First-principles data

compound	case	functional	remark	result
vacuum-separated HfO2 (112) slab containing 8 cation planes and constructed from the tetragonal structure (space group P42/nmc)	hkl for a 3.6 × 3.6 × 5.2 Å cell, ε_biax = +3%, bare	r2SCAN+rVV10	not checked against measurements; the film left that phase as it relaxed, and what it became depends on the search	mean bond length of O bound to 2 cations (at the surface) 1.98 Å; mean Bader charge of O bound to 2 cations (at the surface) -1.27 e
a free-standing (001) film of 6 cation layers cut from monoclinic (P21/c) Hf0.5Zr0.5O2	Hf and Zr in alternate planes, at -3% biaxial strain, bare	r2SCAN+rVV10	not checked against measurements	mean bond length of O bound to 2 cations (at the face with the higher vacuum level) 2.01 Å; mean Bader charge of O bound to 2 cations (at the face with the higher vacuum level) -1.27 e; mean bond length of O bound to 3 cations (at the face with the higher vacuum level) 2.05 Å; mean Bader charge of O bound to 3 cations (at the face with the higher vacuum level) -1.28 e; mean bond length of O bound to 4 cations (at the face with the higher vacuum level) 2.22 Å; mean Bader charge of O bound to 4 cations (at the face with the higher vacuum level) -1.36 e
a free-standing (001) film of 6 cation layers cut from polar orthorhombic (Pca21) ZrO2	polar axis c, with 1 × (NH2⁻ added on the positive face and H⁺ added on the negative face) per 27 Å² cell	r2SCAN+rVV10	not checked against measurements	mean bond length of O bound to 2 cations (at the polarization's negative face) 2.01 Å; mean Bader charge of O bound to 2 cations (at the polarization's negative face) -1.24 e; mean bond length of O bound to 3 cations (at the polarization's negative face) 2.18 Å; mean Bader charge of O bound to 3 cations (at the polarization's negative face) -1.35 e; mean bond length of OH bound to 2 cations (at the polarization's negative face) 2.19 Å; mean Bader charge of OH bound to 2 cations (at the polarization's negative face) -0.68 e